Q: What does PBEsol give for AgK3Cl4 (space group Cmmm) (remark: without LO-TO splitting)?
A: The ω_max(Γ) is 202 cm⁻¹.

Task: estimate the TASK result for AlTaZrC (space group Cm).
Answer: density of states within about 0.4 eV of the Fermi energy 0.304 states/eV per atom